Simulation summary

Y2CuGa in P4/mmm was studied in HSE, where its electronic DOS in a window of about ±0.2 eV centered on the Fermi energy equals 0.556 states/eV per atom and its ⟨v_F⟩ equals 4.459 10⁵ m/s.

Within MS-PBEl, Li2TlAsSeS3 in Cm is found to have an atomic volume of 24.4 Å3/atom.

Within HSE, indium substituting for zinc (In_Zn) in ilmenite-type zinc metatitanate in R-3 (1 of 8 replaced) is found to have a calculated largest gap near E_F of 3.795 eV, a calculated gap between the highest occupied and lowest unoccupied levels of 0.860 eV, a net spin magnetic moment per cell of 1 μB and a largest single-site spin moment (m_max) of 0.554 μB. In experiments on undoped ZnTiO3 (R-3), the band gap is 3.1 eV.

Within HSE, Pt3Pd13 in Amm2 is found to have an electronic DOS in a window of about ±0.4 eV centered on the Fermi energy of 1.256 states/eV per atom.